Calculated properties

ωB97M-V//r2SCAN+rVV10 predicts that the reaction TiCl4 → TiCl3* + Cl* (dissociative adsorption) on clean monoclinic WO₃(001) (1.08 nm² slab cell) (remark: r2SCAN+rVV10 missed its lab check on barriers) has a transition-state energy relative to the adsorbed state of 0.47 eV, an apparent activation energy (TS relative to the separated reactants) of -0.57 eV, an Ea,rev of 0.15 eV and an effective energy barrier (largest climb from any state to any later state on the path) of 0.47 eV.

DFT-HSE06 gives the C–La complex (C_O–La_Hf) in ordered Hf₀.₅Zr₀.₅O₂ in Pc, no. 7 (polar orthorhombic phase, Hf and Zr in alternate (001) planes, charge 0, spin 1/2, on the O site with 2 Hf and 2 Zr at a mean 2.19 Å, about C1 symmetry, nucleus: Zr with 7 O at 2.00 to 2.58 Å and 1 C at 2.15 Å, 2.15 Å from the atom with the most spin) (remark: this charge is never the stable one; the isotropic part is numerically unsure by about 3 MHz; the isotropic part lacks core polarization) a ⁹¹Zr isotropic hyperfine coupling constant of 9.40 MHz.

rev-vdW-DF2 on r2SCAN+rVV10 geometries gives the reaction Zr-O + HCl → Zr-Cl + H-O of one molecule with one Zr-O bond in Zr₂Al₂O₇ in non-crystalline form (attack at Zr in 7-fold O coordination, breaking a typical 2.18 Å bond to O, which has 1 Al and 3 Zr nearest neighbors and bond angles of 99°, 99° and 131° with that bond) (remark: the same calculation in r2SCAN+rVV10 missed its lab check on reaction energies; a learned potential made the glass; other bonds change too; the search is unsure in glasses with a metal; the molecule falls apart with no barrier; the attacked bond doesn't fully break; includes a lasting rearrangement of the glass) a ΔrE relative to the infinitely separated molecule and glass, negative if exoergic of 2.26 eV.

r2SCAN+rVV10 predicts that Br-covered Rh(100) at a coverage of 0.9 Br atoms/nm², starting from the clean surface (lateral cell area of 1.15 nm²) (remark: its electronic state is in doubt) has a q_Rh from Bader analysis before modification, averaged over surface Rh that will bond to 1 added Br of -0.04 e, a mean Bader charge of surface Rh bonded to 1 added Br, after modification of 0.03 e, a mean d(Rh–Rh) of intact back bonds, pre-modification, surface Rh receiving 1 added Br of 2.650 Å and a post-modification average Rh–Rh back-bond distance (unbroken bonds) at surface Rh sites with 1 added Br of 2.674 Å.

HISS gives a Ge dangling bond backed by two Si and one Ge near the interface of SiO₂ on relaxed Si₀.₅Ge₀.₅(001) (0.9 Å into the Si0.5Ge0.5 from interface 1, total charge 0, reaction: Ge-H → bare Ge + H in a nearby bond) (remark: one path at one site in one model; the products have a lower arrangement; the same calculation in HSE06 missed its lab check) an Ea,rev of 0.39 eV and a reaction energy ΔEr (EFS − EIS) of 2.07 eV.

DFT-HSE06 predicts that Ga-site Ti (Ti_Ga) in beta-Ga₂O₃ (charge 0, spin 1/2, on the Ga site with 6 O at a mean 2.00 Å, about Cs symmetry, nucleus: Ga with 4 O at 1.83 to 1.87 Å, 3.32 Å from the atom with the most spin) has an e²qQ/h for ⁶⁹Ga of 15.8 MHz, an asymmetry parameter of the electric-field-gradient (EFG) tensor of 0.49 and a local spin population from Voronoi analysis of 0.000 electrons.

r2SCAN on r2SCAN+rVV10 geometries predicts that a C atom (in C10H14IrO4; bonded to 3 H and C; one of 4 alike) of the adsorbed product of the step O-H* + Ir(acac)3 → O-Ir(acac)2* + Hacac on hydroxylated m-HfO₂(1̄11) with terminal and bridging OH coverages of 2.3 and 2.3 nm⁻² (surface coverage 0.76 nm⁻²) (remark: the product may have lower forms) has a ground-state Bader charge of C of 0.02 e, a final-state Bader charge of C, including the core-hole charge of -1.14 e, a change in adsorbate Bader electron population from the ground state to the core-hole state (overestimates electron transfer) of 0.11 and a range of initial-state C 1s core-level shifts among like atoms (max − min) of 0.42 eV.

r2SCAN with half a core hole gives an O atom (neighbours Ga at 1.82 Å (which has 4 O), Ga at 1.90 Å (3 O), Zn at 1.96 Å (4 O); 3.5 Å from the defect) at an O vacancy (charge 0; the missing O was bonded to 3 Ga; nearest metals Ga at 1.5 Å, Ga at 1.9 Å, Ga at 2.1 Å, Zn at 3.2 Å and Zn at 3.6 Å) in Ga-Zn-O in the amorphous phase (Ga:Zn at. ratio 1:1) (remark: such values missed their lab check; a learned potential made the glass; includes a lasting rearrangement of the glass) an oxygen K-edge absorption threshold shift ΔE relative to the same atom in the absence of the defect of -0.55 eV and a ΔE_centroid (O K-edge XAS, relative to the same atom without the defect) of -0.07 eV.

HSE06 on r2SCAN geometries predicts that an In atom (bonded to 6 O; 3.70 Å from the defect) at interstitial H (charge -1; as H on metal; nearest metals In at 1.8 Å, In at 1.8 Å, In at 3.2 Å, In at 3.5 Å and In at 3.6 Å) in In-Zn-O in the amorphous phase (In:Zn at. ratio 2:1) (remark: such values missed their lab check, which had only other elements; a learned potential made the glass; usually not the lowest form at this charge; includes a lasting rearrangement of the glass) has a quadrupole coupling constant C_Q of ¹¹⁵In of -108 MHz.

PBEsol ΔSCF on HSE06 geometries gives an O atom (bonded to 2 Hf at 1.92 to 1.93 Å with an angle of 135°; 1.2 Å from the defect's centre; 2.5 Å into the amorphous HfSiO4 from the interface) at an O vacancy (charge 0; 2.8 Å into the amorphous HfSiO4 from the interface) in a stack of HfSiO₄-covered Si(001) (remark: atoms' shifts narrowly missed their lab check; one small model of the interface; includes a wider rearrangement of the stack; atoms move off their sites) an EB(O 1s, with defect) − EB(O 1s, same atom without defect) of -0.74 eV, an initial-state component of the O 1s CLS vs. the same atom in the defect-free cell of -0.52 eV and a final-state contribution to the O 1s core-level shift relative to the same atom without the defect of -0.22 eV.

DD-PBE0 on HSE06 geometries predicts that Si-site Bi (Bi_Si) in Si₂N₂O in Cmc2₁, no. 36 (charge -2, spin 1/2, about C1 symmetry, nucleus: O with 2 Si at 1.61 to 1.66 Å, 5.27 Å from the atom with the most spin) (remark: this charge is never the stable one) has an isotropic hyperfine interaction with the oxygen-17 nucleus of -4.69 MHz, an anisotropic part b of the ¹⁷O hyperfine interaction (A∥ = a_iso + 2b) of -1.08 MHz, a ¹⁷O quadrupolar coupling constant CQ of -4.93 MHz and a local spin population from Voronoi analysis of 0.007 electrons.

DFT-r2SCAN predicts that a Zn atom (bonded to 4 O; 3.08 Å from the defect) at interstitial H (charge +1; as a hydroxyl; nearest metals In at 2.6 Å, Zn at 2.7 Å, In at 2.8 Å, In at 2.8 Å and Ga at 2.9 Å) in In-Ga-Zn oxide (amorphous, 5:1:6 metal atomic ratio) (remark: such values missed their lab check; a learned potential made the glass) has a ⁶⁷Zn NQCC (C_Q) of 9.1 MHz and an EFG tensor asymmetry of 0.43.

r2SCAN+rVV10 with PBEsol's Born charges and ε∞ gives layered perovskite Sr₄Ti₃O₁₀ (Ruddlesden-Popper type) with Pb occupying 2 of the Sr sites in every 2 formula units (lowest-energy ordering found, zero-stress cell, space group P1̄, in-plane axes of the ideal RP cell labeled a ≤ b, single domain at 0 K under fixed strain) (remark: this method missed its lab check; functionals disagree on whether it's polar) an avg. static dielectric constant κ of 267, a static dielectric tensor component εaa of 259, an εb(0) of 457 and a static dielectric constant along c of 84.4.

CCSD(T)//ωB97X-D3(BJ) gives gas-phase ZrCl₃(O₂CH) fragmentation yielding ZrCl₃ and O₂CH (remark: not checked against measurements) a ΔE_diss(0 K) of 5.45 eV.

DFT-PBEsol gives the band of the O-H stretch of OH bonded to Si and Sn (one mode per cell) at the reacting site before the step Sn-O-H* + HfCl4 → Sn-O-HfCl3* + HCl (earlier: SnCl4 binds at O-H and loses Cl as HCl, then H2O replaces the grafted group's Cl with OH, releasing HCl (three times)) on hydroxylated (101) face of α-cristobalite SiO₂ with 4.9 OH nm⁻² present as single silanols (lateral cell size 1.6 nm²) a mean bond distance of the stretching bonds of 0.981 Å.

ωB97M-V without VV10//ωB97X-D3(BJ) gives gaseous Ti(NMe2)3(OSiH3) (name: tris(dimethylamido)(siloxo)titanium) (remark: not checked against measurements) a mean electronic polarisability at zero frequency of 26.4 Å3.

DD-PBE0 on HSE06 geometries predicts that the Sc–vacancy complex (Sc_Si–V_C) in 4H-SiC in P6₃mc, no. 186 (4H polytype, charge -2, spin 1/2, on the hexagonal site of C and the quasi-cubic site of Si, about Cs symmetry, nucleus: Si with 4 C at 1.85 to 1.89 Å, 5.25 Å from the atom with the most spin, mean of 2 alike) (remark: the isotropic part lacks core polarization) has an isotropic part of the ²⁹Si hyperfine tensor of -10.2 MHz and an anisotropic ²⁹Si hyperfine constant b (A∥ = a + 2b) of -1.07 MHz.

PBEsol on r2SCAN geometries gives lithium impurity atoms dissolved in iridium silicide (IrSi) in Pnma, no. 62 (Δμi ≤ 0 and vacancy E_f ≥ 0 as the only bounds on the rich limits, no limits from other compounds) (remark: the same calculation in r2SCAN missed its lab check) an equilibrium activation energy Q for diffusion via Si vacancies in the Ir-rich limit, measured from its lowest-energy site of 2.91 eV and an equilibrium activation energy Q for diffusion via Si vacancies in the Si-rich limit, measured from its lowest-energy site of 7.27 eV.

rev-vdW-DF2//r2SCAN+rVV10 gives the reaction CoCp2 → Co(C5H5)* + C5H5* (dissociative adsorption) on adsorbate-free W(110) (1.13 nm² slab cell) (remark: r2SCAN+rVV10 missed its lab check on barriers; a higher saddle may lie on the way; its electronic state is in doubt; the saddle covers only a later part of the step; the saddle covers only part of the step) an Ea,rev of 2.54 eV.

r2SCAN+rVV10//rev-vdW-DF2 gives the reaction MoCl4* → MoCl3* + Cl* on Si-terminated Mo3Si(110) precovered with 8.9 Si per nm² (1.35 nm² cell) (remark: the same calculation in rev-vdW-DF2 missed its lab check on clean surfaces' barriers; no saddle was found on the path) a barrier along the proposed path, relative to the adsorbed reactant of 0.08 eV, a highest energy on the proposed pathway, relative to the vapor-phase reactant of -2.19 eV and an adsorbate-induced change in the proposed pathway's maximum energy with respect to the clean surface (gas reference) of 0.67 eV.

DFT-r2SCAN gives a Zn atom (bonded to 4 O; 3.38 Å from the defect) at an O vacancy holding one H (charge +1; as H on metal; the missing O was bonded to 1 Ga and 3 Zn; nearest metals Ga at 1.7 Å, Zn at 2.0 Å, Zn at 2.3 Å, Zn at 2.4 Å and Zn at 3.4 Å) in Ga-Zn-O in the amorphous phase (Ga:Zn at. ratio 1:5) (remark: such values missed their lab check; a learned potential made the glass) a ⁶⁷Zn NQCC (C_Q) of -13.6 MHz and an EFG tensor asymmetry of 0.44.

PBEsol on HSE06 geometries gives S on Ge's site next to Si on Ge's site in diamond-cubic Ge in Fd-3m (at the measured lattice, charge +1, spin 1/2, about Cs symmetry, nucleus: Ge with 3 Ge at 2.42 Å, with the most spin) (remark: the isotropic part lacks core polarization) a ⁷³Ge isotropic HF parameter a of -65.7 MHz and a ⁷³Ge axial hyperfine parameter b (defined by A∥ = a + 2b) of -14.8 MHz.

ωB97M-V//r2SCAN+rVV10 gives the etch step *TiF + HF(g) → *TiF-F + H (on 1 O) (HF splitting its H-F bond) on (001) face of fluorinated anatase TiO₂ with a terminal F coverage of 4.7 per nm² (lateral cell area of 1.28 nm²) (remark: not checked against measurements; a higher saddle may lie on the way; the saddle covers only a later part of the step; the saddle covers only part of the step) a reverse reaction barrier of 0.85 eV.

DFT-HSE06 gives P-site Bi (Bi_P) in ordered InAs₀.₂₅P₀.₇₅ in P4̄3m, no. 215 (ordered alloy) an only stable charge state q of 0.00 e.